Zr3Pt3Sb4 (space group #220)
functional: DFT-PBE
energy of formation: -0.80 eV/atom

VMo2S4 (space group #12)
functional: DFT-PBE
energy of formation: -0.79 eV/atom

Mn4Co2Ge3 (space group #46)
functional: DFT-r2SCAN
energy of formation: -0.21 eV/atom

BaRh2SbAs (space group #107)
functional: DFT-r2SCAN
energy of formation: -0.86 eV/atom